DFT results

Fe7Ni5 (P4/mmm); r2SCAN, with independent particles; thin-film extinction coefficient (k) at λ = 365 nm: 3.19; n (film, λ = 365 nm): 2.18
CsHf2Te6 (Immm); r2SCAN+rVV10, with independent particles; thin-film extinction coefficient (k) at λ = 365 nm: 1.64; n (film, λ = 365 nm): 3.24
Cu2HgSnTeS3 (Cm); r2SCAN, with independent particles; thin-film extinction coefficient (k) at λ = 365 nm: 1.09; n (film, λ = 365 nm): 3.04
ordered Zr0.5Ti0.5As (P-3m1); r2SCAN, with independent particles; thin-film extinction coefficient (k) at λ = 365 nm: 2.19; n (film, λ = 365 nm): 2.79
Al2Ru (I4/mmm); r2SCAN, with independent particles; thin-film extinction coefficient (k) at λ = 365 nm: 2.76; n (film, λ = 365 nm): 4.14
BiMn2O6P (Pnma); r2SCAN+U with the gap of HSE06, with independent particles; thin-film extinction coefficient (k) at λ = 365 nm: 0.00; n (film, λ = 365 nm): 2.04
monoclinic Li2SnO3 (C2/c); r2SCAN with the gap of HSE06, with independent particles; thin-film extinction coefficient (k) at λ = 365 nm: 0.00; n (film, λ = 365 nm): 1.89
RhO2 (P42/mnm); r2SCAN, with independent particles; thin-film extinction coefficient (k) at λ = 365 nm: 1.38; n (film, λ = 365 nm): 2.46
C3Ga4 (R-3m); r2SCAN with the gap of HSE06, with independent particles; thin-film extinction coefficient (k) at λ = 365 nm: 0.40; n (film, λ = 365 nm): 3.85
black P (Cmce); r2SCAN+rVV10, with independent particles; thin-film extinction coefficient (k) at λ = 365 nm: 1.21; n (film, λ = 365 nm): 4.09
Sc4Zn3In (R-3m); r2SCAN, with independent particles; thin-film extinction coefficient (k) at λ = 365 nm: 2.35; n (film, λ = 365 nm): 2.15
inverse trirutile Mn2O6Te (P42/mnm); r2SCAN with the gap of HSE06, with independent particles; thin-film extinction coefficient (k) at λ = 365 nm: 2.00; n (film, λ = 365 nm): 1.87
Nb4Fe4Si7 (I4/mmm); r2SCAN, with independent particles; thin-film extinction coefficient (k) at λ = 365 nm: 2.27; n (film, λ = 365 nm): 2.98
c-AsB; r2SCAN+rVV10 with the gap of HSE06, with independent particles; thin-film extinction coefficient (k) at λ = 365 nm: 0.00; n (film, λ = 365 nm): 3.40
CaFe3O12Ti4 (Im-3); r2SCAN+U with the gap of HSE06, with independent particles; thin-film extinction coefficient (k) at λ = 365 nm: 0.44; n (film, λ = 365 nm): 2.71
211 MAX phase AlCTi2; r2SCAN, with independent particles; thin-film extinction coefficient (k) at λ = 365 nm: 2.21; n (film, λ = 365 nm): 2.89
PuSbTe (P4/nmm); r2SCAN, with independent particles; thin-film extinction coefficient (k) at λ = 365 nm: 1.78; n (film, λ = 365 nm): 2.91
cubic RhSi (P213); r2SCAN, with independent particles; thin-film extinction coefficient (k) at λ = 365 nm: 2.11; n (film, λ = 365 nm): 3.01
NpNi4Pt (F-43m); r2SCAN, with independent particles; thin-film extinction coefficient (k) at λ = 365 nm: 2.54; n (film, λ = 365 nm): 2.35
Fe5Ir3 (Cmmm); r2SCAN, with independent particles; thin-film extinction coefficient (k) at λ = 365 nm: 3.31; n (film, λ = 365 nm): 3.13
Sc3RuSi3 (Pnma); r2SCAN, with independent particles; thin-film extinction coefficient (k) at λ = 365 nm: 2.33; n (film, λ = 365 nm): 2.54
LaSc4Ag5 (P4/mmm); r2SCAN, with independent particles; thin-film extinction coefficient (k) at λ = 365 nm: 1.99; n (film, λ = 365 nm): 1.75
Ba4Bi2I (I-42d); r2SCAN+rVV10, with independent particles; thin-film extinction coefficient (k) at λ = 365 nm: 1.42; n (film, λ = 365 nm): 2.68
Co2Ir (Cmcm); r2SCAN, with independent particles; thin-film extinction coefficient (k) at λ = 365 nm: 3.62; n (film, λ = 365 nm): 2.22